Cu2ZnGeTe4 [I-4, no. 82], vanadium substituting for Cu (site 2 of 2), 1 out of 8
functional: PBEsol
remark: doubtful: the moment doesn't fit the electron count, so bands are partly filled on this k-mesh
net spin magnetic moment per cell: 2.508 Bohr magnetons
maximum local spin moment: 1.981 Bohr magnetons